First-principles data

When strontium orthostannate (Cmce) is calculated with r2SCAN meta-GGA, the hole effective mass in the heaviest direction is 9.59 mₑ, the energy separation between the highest and second-highest valence bands at the VBM k-point is 0.19 eV, the minimum energy separation to the next conduction band for states near the CBM is 2.09 eV and the smallest separation ΔE<sub>min</sub> to the next band for near-edge hole states is 0.00 eV.
We ran r2SCAN meta-GGA on Zr<sub>2</sub>Na<sub>4</sub>Si<sub>3</sub>O<sub>12</sub> (R-3c) and found that its computed E<sub>g</sub>^dir is 5.07 eV.
When Au<sub>5</sub>La (P6/mmm) is calculated with r2SCAN meta-GGA, the heat of formation is -0.5 eV per atom.
When BeCo2O4 (Fd-3m) is calculated with r2SCAN+U, the volume is 8 Å3/atom.
We ran DD-r2SCANH with spin-orbit coupling on HgCs<sub>2</sub>I<sub>2</sub>F<sub>2</sub> (I4/mmm) and found that its computed band gap is 4.0 eV.
When defect pyrochlore W<sub>2</sub>CsO<sub>6</sub> is calculated with r2SCAN, for the best-conducting or the mean polarisation (remark: above a zero of ε1 at 0.50 eV that is too damped to count), the lowest plasmon energy (best-conducting or mean polarization) is 5.68 eV.
We ran r2SCAN meta-GGA on CdRbSb (P6<sub>3</sub>/mmc) and found that its r2SCAN-calculated ε<sub>inf</sub> is 11.33.
We ran r2SCAN meta-GGA on GaMn<sub>3</sub>H (P4mm) and found that its heat of formation is -0.2 eV per atom.